compound & space group & functional & result \\
\hline
La4ZrAs5 & I4 & r²SCAN+rVV10 & permittivity at 633 nm (ε1) 9.6; permittivity at 633 nm (ε2) 11 \\
WMo2Se2S4 & P-6m2 & r²SCAN+rVV10 & electron mass (in the ab plane) 0.44 m_e \\
tetragonal La1 Sc1 Si1 & I4/mmm, no. 139 & DFT (r2SCAN) & electrons per atom (filled shells, Si 3p) 3.2; band centre from the Fermi level (filled shells, Si 3p) -1.91 eV \\
monoclinic Ba3 In2 Rh4 & C2/m, no. 12 & DFT (r2SCAN) & resistivity times mean free path along worst axis 60.1 ×10⁻¹⁶ Ω m² \\